* an isolated pair of neutral Ru and Re atoms, lowest electronic state found, positive if the Re end is positive: scalar-relativistic r²SCAN electric dipole moment μ(r = 1.4 Å) -0.04 D, electric dipole moment μ(r = 1.5 Å) 0.31 D, electric dipole moment μ(r = 1.6 Å) 0.62 D, electric dipole moment μ(r = 1.8 Å) 0.92 D, electric dipole moment μ(r = 2 Å) 0.51 D
* InGaZnO4 quenched into the amorphous state at 270 K ps⁻¹, O atom (bonded to 2 Ga and 1 Zn; 3.98 Å from the defect) at an O vacancy holding two H (charge +2; as one H on metal and a hydroxyl; the missing O was bonded to 2 In, 1 Ga and 1 Zn; nearest metals Ga at 1.7 Å, Zn at 2.2 Å, In at 2.3 Å, In at 2.3 Å and In at 3.7 Å): r²SCAN (remark: such values missed their lab check; a learned potential made the glass) C_Q(¹⁷O) 5.82 MHz, quadrupole asymmetry parameter η 0.36
* isolated system of one neutral krypton atom and one neutral osmium atom, lowest electronic state found, classical scattering by the repulsive part of the potential, by centre-of-mass energy: scalar-relativistic r²SCAN (remark: not checked against measurements) diffusion cross section at 100 eV 4.97 Å², diffusion cross section at 300 eV 3.23 Å², diffusion cross section at 1000 eV 1.83 Å², diffusion cross section at 3000 eV 1.01 Å²
* Ti solute at the Σ9(114)[1-10] STGB in fcc Cu, one solute atom per 1.08 nm²: r²SCAN (remark: only its sign was checked against measurements) Δ(2γ_int) per solute atom in the Rice-Wang model, solute at its most stable site on either fracture surface (negative = embrittling) 0.25 eV, ΔW_sep per unit area with the solute on its preferred fracture surface, at the most stable site 0.04 J/m²
* Cp adsorbed on Al/Co-terminated CoAl(110): RPBE//rev-vdW-DF2 (remark: the same calculation in rev-vdW-DF2 missed its lab check) ΔE_form (ref. CH4(g) and H2(g)) 6.41 eV
* SiO2/Si(110) stack, O atom (bonded to 2 Si at 1.62 to 1.67 Å with an angle of 128°; 5.7 Å from the defect's centre; 1.0 Å into the amorphous SiO2 from the interface) at interstitial H (charge -1; 4.5 Å into the Si from the interface) in a stack: HSE06 ΔSCF (remark: atoms' shifts narrowly missed their lab check; one small model of the interface) XPS binding-energy shift of O 1s from the same atom's defect-free value -0.31 eV
* Si(110), with one H on each top Si atom, reaction SnCl4 → SnCl3* + Cl* (opening one of the surface's Si-Si bonds), 1.25 nm² cell: HSE06-D3(BJ)//r²SCAN+rVV10 (remark: r2SCAN+rVV10 missed its lab check on barriers; a lower path may exist) reaction barrier from the adsorbed state 2.20 eV, transition-state energy referenced to the reactants at infinite separation 1.72 eV
* heavily doped InP (F-43m) with 3.12% substitution of In by Sn ([Sn] = 6.1×10²⁰ cm⁻³), periodic array of neutral dopants, at the undoped r2SCAN+rVV10 lattice, no spin-orbit coupling: r²SCAN (remark: not checked against measurements; one dopant per cell can't show mixed charge states) number of free electrons per dopant atom 1
* pristine C54 TiSi2(001), surface Ti atom (bonded to 8 Si, and to I of the adsorbate; 0.1 Å above the adsorbate-free surface's top heavy atom; one of 2 alike) beside intact adsorbed HfI4, coverage 0.64 per nm²: RPBE ΔSCF on r²SCAN+rVV10 geometries (remark: its lab check passed, but had no case like this; the thin slab distorts; the surface is metastable, as it has a lower form) Ti 2p3/2 CLS relative to the substrate component 0.56 eV
* Si0.5Ge0.5(100) (2×1) reconstruction with one F on each atom of the dimers, etch step (*Ge)2(*GeF)SiF + F(g) → (*Ge)2SiF2 + *GeF• (F• breaking the Si-Ge dimer bond, from the Si side), at a site where one Si atom starts bonded to F at 1.59, Ge at 2.38, Ge at 2.39, Ge at 2.46 Å, 1.22 nm² cell: r²SCAN+rVV10 (remark: one random arrangement of the alloy) r(Si–F) for the newly formed bond, product 1.59 Å
* hydroxylated monoclinic ZrO2(-111) facet bearing 4.5 bridging OH groups per square nanometer, reaction [C4H10O3P]H* + HfCl4 → [C4H10O3P]HfCl3* + HCl at a full inhibitor layer of butylphosphonic acid (bound by BuPO3H2 + OH* → PC4H10O3* + H2O; 4.5 per nm²), 1.33 nm² cell: ωB97M-V//r²SCAN+rVV10 (remark: not checked against measurements; a chelated product may be lower; the reference layer relaxed to a lower form) energy of the separated products relative to the separated reactants 0.26 eV
* adsorbed BF3 on the NH-terminated TiN(111) surface, with NH groups occupying all of the next N positions, coverage 1.08 per nm², intact: r²SCAN+rVV10 (remark: not checked against measurements; an idealized termination) adsorption energy, defined as E(adsorbate/surface) − E(surface) − E(free adsorbate) -0.87 eV
* Y-doped polar orthorhombic ZrO2 (Pca2₁) with Y on 6.25% of cation sites and charge-compensating vacancies on 1.56% of O sites, (111) film at -2% biaxial strain, one quasi-random Zr30Y2O63 cell: LDA (remark: not checked against measurements) mean static k value at fixed strain 24.7, ε_⊥ (static, normal to the film plane, fixed strain) 24.8, one third of the trace of the optical dielectric tensor 5.41, static relative permittivity ε_r along the long axis a at constant strain 20.2, static dielectric tensor component ε_22 at constant strain 25.1, static dielectric constant along the polar c axis at fixed strain 28.7
* wurtzite GaN (P63mc), Co on Ga's site, with the pure elements as reservoirs: HSE (remark: a hybrid suits this metal reservoir poorly; not checked against measurements) formation energy for E_F in the middle of the band gap 1.92 eV, q minimizing the formation energy E_f(q) at E_F = E_g/2 above the VBM -1 e, charge-state +1 formation energy (E_F at the VB maximum) 1.96 eV, charge-state 0 formation energy (E_F at the VB maximum) 2.06 eV, charge-state -1 formation energy (E_F at the VB maximum) 3.53 eV
* isolated system of one neutral vanadium atom and one neutral cesium atom, lowest electronic state found, relative to the separate atoms: scalar-relativistic CCSD(T) (remark: not checked against measurements) two-body interaction energy at 0.9 Å separation 272.0 eV, two-body interaction energy at 1 Å separation 180.2 eV, two-body interaction energy at 1.1 Å separation 118.7 eV, two-body interaction energy at 1.2 Å separation 80.21 eV, two-body interaction energy at 1.3 Å separation 54.46 eV, two-body interaction energy at 1.4 Å separation 36.85 eV
* O vacancy close to the o-Hf0.5Zr0.5O2(100)/a-SiO2 heterointerface, 1.8 Å into the orthorhombic Hf0.5Zr0.5O2 from interface 1, at a site bonded to 2 Hf + 1 Zr: HSE (remark: one site in one model; the defect moves or rebonds away from this site; this method missed its lab check) (+2/0) charge transition level above the VBM of orthorhombic Hf0.5Zr0.5O2 4.95 eV, transition level below conduction band of orthorhombic Hf0.5Zr0.5O2 (+2/0) 0.62 eV, Fermi level above the amorphous SiO2 VBM at which charge states +2 and 0 have equal formation energy 5.54 eV, trap depth below the conduction band of amorphous SiO2, +2/0 transition 1.94 eV
* gaseous tBu-amd, name: the neutral radical of the N,N'-di-tert-butylacetamidinato ligand: ωB97X-D3(BJ) lowest CH3 group spin population (Hirshfeld) -0.02, Hirshfeld spin pop. per CH3 group (max) 0.03, lowest Hirshfeld spin population on one C atom that bears no H -0.07, highest Hirshfeld spin population on one C atom that bears no H 0.03, lowest Hirshfeld atomic spin density among the N atoms 0.41, highest N Hirshfeld spin population 0.51
* Cl_O defect in a-Ga-Zn-O (Ga/Zn = 2/1), at an O site originally bonded to Ga at 1.84 Å, Ga at 1.86 Å, Ga at 1.87 Å: r²SCAN (remark: a learned potential made the glass; not checked against measurements; one site in one model; the ion has left its site, so it's more like an interstitial near a neutral vacancy) (+1/-1) defect level below the bottom of the conduction band 0.31 eV
* gas-phase dissociation HfCl(NMe2) → HfCl + NMe2: r²SCAN-D4//ωB97X-D3(BJ) (remark: not checked against measurements; the spin-orbit correction may lower a closed shell slightly too much) bond dissociation energy at 0 K 4.07 eV
* single Rh adatom at an Cu-substituted A-type step of Rh(111), with every second edge atom replaced by Cu: RPBE (remark: the added element's arrangement is assumed) E(step foot) − E(terrace) -0.917 eV
* Cu3Al (Pmmn), 0.2 at.% excess Cu, with the a axis shorter than b: r²SCAN + dilute-defect thermodynamics (remark: this method missed its lab check on diffusion in compounds) apparent activation energy for a-axis diffusion by the Al vacancy mechanism at 300 °C, vacancy formation plus migration 2.21 eV, apparent activation energy for a-axis diffusion by the Cu vacancy mechanism at 300 °C, vacancy formation plus migration 2.01 eV, effective activation energy for diffusion along a via the Cu antisite-vacancy pair at 300 °C (formation + migration) 2.02 eV, E_a,eff(Cu_i, ∥a, 300 °C), formation plus migration 3.25 eV
* model of the native oxide film on cobalt, wurtzite CoO(0001) with bridging OH at a surface density of 5.7 nm⁻², bis(ethylcyclopentadienyl)ruthenium adsorbed on a full inhibitor layer of acetylacetone (enol) (bound by Hacac + OH* → C5H7O2* + H2O; 2.8 per nm²), 1.40 nm² cell: r²SCAN+rVV10 nearest molecule-to-surface H-H distance 2.18 Å, vertical position of the precursor's Ru atom relative to the topmost non-hydrogen atom of the unperturbed layer, positive above 1.8 Å, net Bader charge of the adsorbed molecule -0.01 e
* tantalum nitride (P-6m2), WC-type structure, in biaxial tension in (0001), equal strains in the plane, free along its normal: r²SCAN Ta-N bond length (most elongated bond) under a biaxial strain of 0% 2.226 Å, Ta-N bond length (most elongated bond) under a biaxial strain of 0.8% 2.233 Å, Ta-N bond length (most elongated bond) under a biaxial strain of 2% 2.245 Å, Ta-N bond length (most elongated bond) under a biaxial strain of 4% 2.266 Å, Ta-N bond length (most elongated bond) under a biaxial strain of 6% 2.288 Å, Ta-N bond length (most elongated bond) under a biaxial strain of 8% 2.311 Å
* gas-phase reaction B(OtBu)3 + NH3 → B(NH2)(OtBu)2 + tBuOH: ωB97M(2)//PBE0-D3(BJ) (remark: not checked against measurements) ΔrH(298 K) 40.5 kJ/mol
* theta-alumina (C2/m), V_O–V_Al, charge -2, spin 1/2, on the Al site with 4 O at a mean 1.77 Å and the O site with 3 Al at a mean 1.83 Å, about Cs symmetry, nucleus: Al with 6 O at 1.81 to 2.08 Å, part of the defect, 7.49 Å from the atom with the most spin: HSE ²⁷Al C_Q -12.0 MHz, η 0.53, Voronoi spin population of the atom 0.000 electrons
* gas-phase reaction Mo(CO)6 → Mo(CO)5 + CO: a collision-limit estimate on ωB97M(2)//PBE0-D3(BJ) with Lindemann falloff (remark: not checked against measurements) decadic logarithm of the maximum rate coefficient in s⁻¹ at 300 °C in 100 Pa of N2 3.5
* gaseous TeH, name: tellurium monohydride: ωB97M-V without VV10//ωB97X-D3(BJ) permanent dipole moment 0.13 D
* gallium zinc oxide (amorphous, 1 Ga per 2 Zn), O atom (bonded to 4 Zn; 3.66 Å from the defect) at interstitial H (charge +1; as a hydroxyl; nearest metals Zn at 2.5 Å, Zn at 2.7 Å, Zn at 2.8 Å, Ga at 2.8 Å and Ga at 3.1 Å): r²SCAN (remark: such values missed their lab check; a learned potential made the glass; includes a lasting rearrangement of the glass) C_Q(¹⁷O) 1.92 MHz, quadrupole asymmetry parameter η 0.51
* SrAu2 (Imma), r2SCAN structure, axes a < b < c: LAK mean Fermi velocity v_F 9.05 ×10⁵ m/s
* single Si vacancy at the Si-terminated NiSi(011) surface (MnP type), ideal cut, lowest-energy termination: GGA-PBEsol (remark: the same calculation in r2SCAN missed its lab check on pure metals' adatoms; a lower path may exist) migration barrier across [100] 1.32 eV, activation energy for diffusion perpendicular to [100] (formation + migration), stoichiometric crystal at 300 °C 1.97 eV
* amorphous InGa3Zn2O8 capped with amorphous Al2O3, O vacancy with added 2 H (charge +2; 0.9 Å into the amorphous InGa3Zn2O8 from the interface; nearest its centre are H at 1.0 Å, H at 1.4 Å and O at 2.0 Å) in a stack: PBEsol on HSE06 geometries (remark: atoms' shifts narrowly missed their lab check; one small model of the interface; includes a wider rearrangement of the stack) initial-state contribution to the defect-induced O 1s binding-energy shift ΔE_B of an individual atom 3.0 Å from the defect center (algebraically 3rd highest of 3 distinct shifts at that distance) 0.05 eV, defect-induced initial-state O 1s binding-energy shift for one atom 3.0 Å from the defect center (2nd highest value among 3 site types at that distance) 0.42 eV, defect-induced initial-state O 1s binding-energy shift for one atom 3.0 Å from the defect center (highest value among 3 site types at that distance) 0.87 eV, Ga 2p ΔBE due to the defect (initial state, single atom, r = 3.1 Å from the defect centre) 0.22 eV, Al 2p ΔBE due to the defect (initial state, single atom, r = 3.1 Å from the defect centre) 0.70 eV, O 1s ΔBE due to the defect (initial state, single atom, r = 3.2 Å from the defect centre) 0.55 eV
* PF adsorbate on the Co/Si-terminated CoSi(100) facet: rev-vdW-DF2 adsorbate net charge from Bader charge analysis -0.42 e, adsorption-induced work function change at a coverage of one adsorbate per 1.17 nm² 0.33 eV, maximum harmonic vibrational wavenumber of the adsorbate 682 cm⁻¹